DFT results

Q: What does r2SCAN+rVV10 give for a gain peak (mostly the O-H stretch of OH bonded to Si) in the infrared difference spectrum (after less before, reacting groups only, field normal to the surface, 20 cm-1 line width) of the step O-H* + O-SiMe2(NMe2)* → (O)2SiMe2* + HNMe2 (earlier: SiMe2(NMe2)2 binds at O-H and loses NMe2 as HNMe2) on a-SiO2 (4.1 OH/nm²) (A_cell = 1.5 nm²) (remark: such values missed their lab check in r2SCAN+rVV10; one small patch, and a learned potential made the glass; the product may have lower forms)?
A: The harmonic wavenumber is 3841 cm-1.

Q: What does r2SCAN+rVV10 give for the band of the skeletal bend at Al bonded to six O (mixed with the Hf-O stretch of O bonded to two Al and Hf; Al-O stretch of O bonded to two Al and Hf; one mode per cell) at the reacting site before the step O-H* + O-HfCl3* → (O)2HfCl2* + HCl (earlier: HfCl4 binds at O-H and loses Cl as HCl) on hydroxyl-covered (0001) face of alpha-Al2O3 with 15.3 bridged OH groups/nm² (A_cell = 1.4 nm²) (remark: such values missed their lab check in r2SCAN+rVV10)?
A: The harmonic wavenumber is 759 cm-1.

Q: What does HSE06 at r2SCAN's lattice give for the hydrogen–carbon complex (H_i–C_O) in monoclinic HfO2 (charge +1, at a 3-fold site of O, C1 symmetry, local vibrational mode: the 3rd highest of 3, an asymmetric O-C-Hf stretch) (remark: its lab check passed, but had no case like this; may lie within the host's longitudinal optical band)?
A: The harmonic wavenumber is 885 cm-1.

Task: estimate the r2SCAN result for P on Ge's site next to interstitial F in diamond-cubic Ge (space group Fd-3m) (at the measured lattice, charge 0, C3v symmetry, local vibrational mode: the highest of 2, 2-fold degenerate) (remark: the cell may be too small).
Answer: harmonic wavenumber 338 cm-1 and harmonic wavenumber (64-site cell, one k-point) 345 cm-1

Q: What does r2SCAN+rVV10 give for the band of the Si-C stretch of CH3 bonded to Si (mixed with the rock of CH3 bonded to Si; 2 modes per cell) at the reacting site after the step O-H* + SiMe3(NMe2) → O-SiMe3* + HNMe2 on 4H-SiC(0001), with one OH on each top Si atom (1.0 nm² cell) (remark: an idealized termination; the product may have lower forms)?
A: The harmonic wavenumber (intensity-weighted mean) is 675 cm-1 and the harmonic wavenumber with D in place of H is 568 cm-1.

Q: What does PBEsol give for the band of the wag of NH2 bonded to Hf and Si (the lower in wavenumber of 2 such; one mode per cell) at the reacting site after the step N-HfCl3* + NH3 → N-HfCl2(NH2)* + HCl (earlier: HfCl4 binds at N-H and loses Cl as HCl) on β-Si3N4(0001) with 6.0 NH2/nm² and 6.0 NH/nm² (A_cell = 1.5 nm²) (remark: such values missed their lab check in r2SCAN+rVV10; the product may have lower forms)?
A: The harmonic wavenumber is 845 cm-1.

Q: What does PBEsol give for the band of the skeletal bend at CH2 bonded to C and N (one mode per cell) at the reacting site after the step Hf(NEtMe)4 → Hf(NEtMe)3* + NEtMe* on clean p(2×2)-reconstructed Si(100) surface with asymmetric dimers (A_cell = 1.2 nm²) (remark: the product may have lower forms)?
A: The harmonic wavenumber is 294 cm-1.

Q: What does ωB97X-D3(BJ) give for gaseous RuOCl⁺ (singlet, cation of: chlorooxoruthenium)?
A: The harmonic wavenumber (mode 1 of 3 in ascending order) is 150 cm-1, the harmonic wavenumber (mode 2 of 3 in ascending order) is 496 cm-1 and the harmonic wavenumber (mode 3 of 3 in ascending order) is 1213 cm-1.

Q: What does ωB97X-D3(BJ) give for gaseous BH3 (name: borane)?
A: The harmonic wavenumber (mode 1 of 6 in ascending order) is 1157 cm-1, the harmonic wavenumber (mode 2 of 6 in ascending order) is 1207 cm-1, the harmonic wavenumber (mode 3 of 6 in ascending order) is 1207 cm-1, the harmonic wavenumber (mode 4 of 6 in ascending order) is 2568 cm-1, the harmonic wavenumber (mode 5 of 6 in ascending order) is 2703 cm-1 and the harmonic wavenumber (mode 6 of 6 in ascending order) is 2703 cm-1.

Task: estimate the r2SCAN result for the hydrogen–fluorine complex (H_i–F_i) in InGaZnO4 (space group P2/m) (Ga and Zn ordered in rows, charge 0, C1 symmetry, local vibrational mode: the 5th highest of 6) (remark: its lab check passed, but had no case like this).
Answer: harmonic wavenumber 794 cm-1

Q: What does r2SCAN give for the fluorine–aluminum complex (F_i–Al_Ga) in wurtzite GaN (space group P63mc) (charge +1, Cs symmetry, local vibrational mode: the 4th highest of 7, mostly of atoms other than the defect's F and Al, in a phonon gap) (remark: its lab check passed, but had no case like this)?
A: The harmonic wavenumber is 513 cm-1.

Task: estimate the ωB97X-D3(BJ) result for gaseous FeOBr2 (name: dibromooxoiron).
Answer: harmonic wavenumber (mode 1 of 6 in ascending order) 87 cm-1, harmonic wavenumber (mode 2 of 6 in ascending order) 90 cm-1, harmonic wavenumber (mode 3 of 6 in ascending order) 97 cm-1, harmonic wavenumber (mode 4 of 6 in ascending order) 255 cm-1, harmonic wavenumber (mode 5 of 6 in ascending order) 416 cm-1 and harmonic wavenumber (mode 6 of 6 in ascending order) 994 cm-1

Q: What does r2SCAN give for C on O's site next to interstitial H in bixbyite In2O3 (space group Ia-3) (charge +1, C1 symmetry, local vibrational mode: the 3rd highest of 6, a bend or wag of H across its bond to C)?
A: The harmonic wavenumber is 918 cm-1, the harmonic wavenumber (¹³C in place of ¹²C at the defect's C) is 917 cm-1 and the harmonic wavenumber (¹⁸O in place of ¹⁶O at an O 1.49 Å from the defect's C) is 917 cm-1.

Q: What does RPBE at r2SCAN's lattice give for C on O's site next to Mg on Ga's site in β-Ga2O3 (space group C2/m) (charge +2, at a 6-fold site of Ga and a 3-fold site of O, C1 symmetry, local vibrational mode: the 2nd highest of 2, mainly a stretch of O-C) (remark: its lab check passed, but had no case like this)?
A: The harmonic wavenumber is 965 cm-1.

Task: estimate the ωB97X-D3(BJ) result for gaseous TiF3 (name: titanium trifluoride).
Answer: harmonic wavenumber (mode 1 of 6 in ascending order) 111 cm-1, harmonic wavenumber (mode 2 of 6 in ascending order) 175 cm-1, harmonic wavenumber (mode 3 of 6 in ascending order) 178 cm-1, harmonic wavenumber (mode 4 of 6 in ascending order) 659 cm-1, harmonic wavenumber (mode 5 of 6 in ascending order) 760 cm-1 and harmonic wavenumber (mode 6 of 6 in ascending order) 761 cm-1

Task: estimate the r2SCAN+rVV10 result for the band of the antisymmetric deformation of SiH3 bonded to Si (4 modes per cell) at the reacting site after the step Si2H6(g) → SiH3* + SiH3* (at the two atoms of one dimer (bare Si and bare Si)) on Si0.5Ge0.5(001)-(2×1) with all other surface sites capped by H (A_cell = 2.5 nm²) (remark: the product may have lower forms).
Answer: harmonic wavenumber (intensity-weighted mean) 935 cm-1 and harmonic wavenumber with D in place of H 670 cm-1